Calculations on I4_1/a zirconium germanate (001) with a Fd-3m ScNi2(100) overlayer with r²SCAN+rVV10 with HSE06 band edges (remark: this method failed a lab check: a barrier's change between two metals on one substrate) yield an n-type Schottky barrier height of 1.66 eV and a p-type Schottky barrier height of 4.16 eV.
Calculations on Im-3m niobium(110) on top of R3m molybdenum disulfide (0001) with r²SCAN+rVV10 yield a shortest nearest-neighbor distance across the interface of 2.46 Å and an interface dipole (ID) of -0.194 eV.